Simulation summary

Calculations on the cubic CoSi₂(110)/cubic ZnS(110) interface with r2SCAN+rVV10 with HSE06 band edges (remark: this method failed a lab check: a barrier's change between two metals on one substrate) yield an electron barrier of 1.11 eV and a hole barrier of 2.29 eV. With r2SCAN+rVV10 with HSE06 band edges, we obtain for Pm-3m CsBr(110) on F-43m SiC(110) a valence offset (film less substrate) of -2.10 eV and a conduction offset (film less substrate) of 1.25 eV. With r2SCAN+rVV10 with HSE06 band edges, we obtain for cubic Y₂O₃(110) covered by trigonal La₂O₂S(0001) a valence offset (film less substrate) of 0.962 eV and a conduction offset (film less substrate) of -0.633 eV. With DFT-r2SCAN, we obtain for the HfO₂/Cd₃Hf interface (remark: a learned potential made the glass) a work function of the parted electrode of 3.66 eV and a unrelaxed work of separation of 1.55 J/m². Calculations on cubic CaSe(100)/cubic PbSe(100) with r2SCAN+rVV10 yield a work of separation of 0.933 J/m², a shortest distance across of 2.95 Å and an interface dipole of -0.480 eV. Calculations on B1 MgO(100)/tetragonal BaO₂(001) with r2SCAN+rVV10 yield a work of separation of 0.472 J/m², a shortest distance across of 2.44 Å and an interface dipole of 0.201 eV. With DFT-r2SCAN, we obtain for NaCuS [P6₃/mmc] a density of 3.72 g/cm³, an energy above competing phases of 11 meV/atom and a cohesive energy of 3.44 eV/atom. With r2SCAN+rVV10 with HSE06 band edges, we obtain for the cubic TiN(100)/orthorhombic SrCO₃(001) interface (remark: this method failed a lab check: a barrier's change between two metals on one substrate) an electron barrier of 1.04 eV and a hole barrier of 5.36 eV. Calculations on cubic TiN(100)/orthorhombic Sr₂Nb₂O₇(010) with r2SCAN+rVV10 (remark: this method failed a lab check: work of separation) yield a work of separation of 1.33 J/m². With r2SCAN+rVV10, we obtain for BeGa₂GeN₄ [Pmn2₁] a magnetic moment of 0.00 μB per atom. Calculations on R-3m Pt3Te4(0001) on P21/c HfO2(10-1) with r2SCAN+rVV10 (remark: this method failed a lab check: work of separation) yield a work of separation of 0.509 J/m². With DFT-PBEsol, we obtain for CaNb₂O₄ [Pbcm] a shear modulus of 74 GPa and a Young's modulus of 192 GPa. Calculations on cubic SnF₃(100) covered by B1 LiF(100), fit 2 with r2SCAN+rVV10 with HSE06 band edges yield a valence offset (film less substrate) of -2.08 eV and a conduction offset (film less substrate) of 5.80 eV. With r2SCAN+rVV10, we obtain for face-centered cubic Au(111)/hexagonal GaS(0001) (remark: this method failed a lab check: work of separation) a work of separation of 0.481 J/m². Calculations on Zr6CuSn2 [Cmcm] with r2SCAN+rVV10 yield a formation energy of -0.37 eV per atom. With r2SCAN+rVV10, we obtain for Fm-3m Co2FeAl(110) on Pnma SrHfO3(001), fit 2 (remark: this method failed a lab check: work of separation) a work of separation of 1.40 J/m². Calculations on cubic SrF₂(111)/orthorhombic K₂S₃(110) with r2SCAN+rVV10 yield a work of separation of 0.261 J/m², a shortest distance across of 2.53 Å and an interface dipole of 0.0390 eV. With r2SCAN+rVV10, we obtain for Fm-3m SrF2(110) on Cmc21 Sr2Nb2O7(010) a work of separation of 1.31 J/m², a shortest distance across of 2.49 Å and an interface dipole of -1.59 eV. With DFT-r2SCAN, we obtain for Hf₆CoGeSb (112̄0) [P6̄] (no spin) a surface energy of 1.80 J/m². Calculations on Fm-3m ZrN(100) on P63/mmc Hf2S(10-12) with r2SCAN+rVV10 yield a work of separation of 3.12 J/m², a shortest distance across of 2.07 Å and a contact potential of -1.75 eV. With r2SCAN+rVV10, we obtain for B1 KF(100)/tetragonal BaTe₃(001) a work of separation of 0.127 J/m², a shortest distance across of 3.44 Å and an interface dipole of -0.181 eV. With DFT-r2SCAN, we obtain for Sc6Sn2N [Fm-3m] a magnetic moment of 0.49 μB per atom. Calculations on Zn₄BeSi₂O₈(O₂) [C222₁] with DFT-r2SCAN yield a formation energy of -2.08 eV per atom. Calculations on NaSi₂N₃ [P3₁] with GW (G0W0@r2SCAN) yield a computed band gap of 5.21 eV.